DFT results

defect chalcopyrite Al₂HgTe₄ by r2SCAN+rVV10 → field gradient Vzz (Te) -22.7 ×10²¹ V/m², field gradient's asymmetry (Te) 0.14
FeNaK₂H₆ in #15 by r2SCAN → field gradient Vzz (Na) 0.075 ×10²¹ V/m², field gradient's asymmetry (Na) 0.76, quadrupole coupling size (Na) 0.188 MHz, highest NQR line (Na) 0.103 MHz, field gradient Vzz (Fe) 11.9 ×10²¹ V/m², field gradient's asymmetry (Fe) 0.05
CoCdLa₂O₆ in #148 by r2SCAN+U → field gradient Vzz (La) 12.6 ×10²¹ V/m², field gradient's asymmetry (La) 0.00, quadrupole coupling size (La) 62.6 MHz, highest NQR line (La) 13.4 MHz, field gradient Vzz (Cd) 4.63 ×10²¹ V/m², field gradient's asymmetry (Cd) 0.00
Zn₁₁MgSc in #12 by r2SCAN → field gradient Vzz (Sc) 1.05 ×10²¹ V/m², field gradient's asymmetry (Sc) 0.57, quadrupole coupling size (Sc) 5.58 MHz, highest NQR line (Sc) 1.15 MHz, field gradient Vzz (Mg) 0.78 ×10²¹ V/m², field gradient's asymmetry (Mg) 0.62
GaCu₆Ba₂Si in #166 by r2SCAN → field gradient Vzz (Si) 1.00 ×10²¹ V/m², field gradient's asymmetry (Si) 0.00
Au₃Sc₂Ca in #123 by r2SCAN → field gradient Vzz (Ca) -1.82 ×10²¹ V/m², field gradient's asymmetry (Ca) 0.00, quadrupole coupling size (Ca) 1.79 MHz, highest NQR line (Ca) 0.384 MHz, field gradient Vzz (Sc) 0.73 ×10²¹ V/m², field gradient's asymmetry (Sc) 0.00
FeMn₃P₂ in #26 by r2SCAN → field gradient Vzz (Fe) -3.46 ×10²¹ V/m², field gradient's asymmetry (Fe) 0.15
La₇GeN₅ in #63 by r2SCAN → field gradient Vzz (Ge) 5.33 ×10²¹ V/m², field gradient's asymmetry (Ge) 0.43, quadrupole coupling size (Ge) 25.3 MHz, highest NQR line (Ge) 4.14 MHz
BeRb₂I₄ in #11 by r2SCAN+rVV10 → field gradient Vzz (Be) 0.08 ×10²¹ V/m², field gradient's asymmetry (Be) 0.53, quadrupole coupling size (Be) 0.102 MHz, highest NQR line (Be) 0.053 MHz
CrLi₃H₂O₂ in #65 by r2SCAN → field gradient Vzz (Cr) 3.38 ×10²¹ V/m², field gradient's asymmetry (Cr) 0.17, quadrupole coupling size (Cr) 12.3 MHz, highest NQR line (Cr) 6.16 MHz, field gradient Vzz (O) -2.87 ×10²¹ V/m², field gradient's asymmetry (O) 0.34
Hf2Zr4Al3N3 in C2/c by r2SCAN → field gradient Vzz (Hf) 5.96 ×10²¹ V/m², field gradient's asymmetry (Hf) 0.17, quadrupole coupling size (Hf) 486 MHz, highest NQR line (Hf) 104 MHz
Rh₃Lu₅ in #193 by r2SCAN → field gradient Vzz (Rh) -7.49 ×10²¹ V/m², field gradient's asymmetry (Rh) 0.18
defect chalcopyrite CdAl2S4 in I-4 by r2SCAN → field gradient Vzz (Cd) 4.83 ×10²¹ V/m², field gradient's asymmetry (Cd) 0.00, field gradient Vzz (S) -6.98 ×10²¹ V/m², field gradient's asymmetry (S) 0.28, quadrupole coupling size (S) 11.7 MHz, highest NQR line (S) 5.93 MHz
Fe₃Mn₄Sc₂C₃ in #15 by r2SCAN → field gradient Vzz (Sc) -1.37 ×10²¹ V/m², field gradient's asymmetry (Sc) 0.85, quadrupole coupling size (Sc) 7.30 MHz, highest NQR line (Sc) 1.44 MHz
GaZn₄Rh in #15 by r2SCAN → field gradient Vzz (Rh) 2.15 ×10²¹ V/m², field gradient's asymmetry (Rh) 0.46, field gradient Vzz (Ga) -12.8 ×10²¹ V/m², field gradient's asymmetry (Ga) 0.38, quadrupole coupling size (Ga) 53.0 MHz, highest NQR line (Ga) 27.1 MHz
Ir₂CoTi in #123 by r2SCAN → field gradient Vzz (Ti) -1.25 ×10²¹ V/m², field gradient's asymmetry (Ti) 0.00, quadrupole coupling size (Ti) 7.47 MHz, highest NQR line (Ti) 1.60 MHz, field gradient Vzz (Co) -2.94 ×10²¹ V/m², field gradient's asymmetry (Co) 0.00